{"formula": "alpha-quartz silica", "case": "Au substitutional on Si, charge +1, spin 1, about C1 symmetry, nucleus: O with 1 Si at 1.67 Å and 1 Au at 1.89 Å, 1.89 Å from the atom with the most spin, mean of 2 alike", "xc": "HSE06", "¹⁷O isotropic hyperfine coupling constant [MHz]": -6.04, "oxygen-17 anisotropic hyperfine constant b, defined by A∥ = a + 2b [MHz]": -30.1, "¹⁷O quadrupolar coupling constant CQ [MHz]": -8.52, "EFG asymmetry (Vxx − Vyy)/Vzz": 0.84, "local spin population from Voronoi analysis [electrons]": 0.347, "local s-channel spin population (PAW-sphere projection) [electrons]": 0.004}